Calculated properties

The recoil ejection of SiH2 from the surface of initially clean asymmetric-dimer Si(100)-p(2×2) with HBr added to a coverage of 5.1 × 10¹⁴ cm⁻² (SiH2 group with 2 Si–Si bonds to the solid and its Si at 2.05 Å below the outermost atom, launched as a whole with 6.18 eV along the outward normal, 1.18 nm² surface cell, T = 0 K, single trajectory) was studied in r2SCAN molecular dynamics, where its force pulling the SiH2 back (at 8.63 fs) equals 3.14 eV/Å, its force pulling the SiH2 back (at 18.73 fs) equals 3.67 eV/Å, its force pulling the SiH2 back (at 31.42 fs) equals 3.17 eV/Å, its force pulling the SiH2 back (at 48.87 fs) equals 1.08 eV/Å, its force pulling the SiH2 back (at 75.27 fs) equals 0.15 eV/Å and its force pulling the SiH2 back (at 106.07 fs) equals 0.16 eV/Å.